Computed values

Compound & Case & Functional & Remark & Result \\
\hline
hydroxylated (101) surface of α-cristobalite SiO$_2$, 4.9 OH nm⁻², all single silanols & reaction O-H* + SiH3(NSi2H6) → O-SiH3* + disilazane (first ligand exchange), 1.63 nm² slab cell & rev-vdW-DF2//r²SCAN+rVV10 & r2SCAN+rVV10 missed its lab check on barriers & activation barrier relative to the adsorbed state 0.72 eV; ΔE$_{TS}$ with reactants at infinite separation as reference 0.23 eV; E$_a$,rev (from adsorbed products) 1.06 eV; maximum uphill energy along the full pathway through desorption, from any state to any later one 0.72 eV \\
H-terminated Si(100)-(2×1), one H per surface dimer atom & reaction Si-H* + Hf(NEtMe)4 → Si-Hf(NEtMe)3* + HNEtMe (Hf(NEtMe)4 = tetrakis(ethylmethylamido)hafnium), lateral cell area: 1.18 nm² & HSE06-D3(BJ)//r²SCAN+rVV10 & r2SCAN+rVV10 missed its lab check on barriers; crowded by its periodic images & activation energy from the adsorbed state 0.54 eV; ΔE‡ relative to the separated reactants -0.42 eV \\